Calculated properties

When NaGeCl3 (space group R-3) is calculated with r2SCAN+rVV10, the atomic volume is 25.9 Å³ per atom.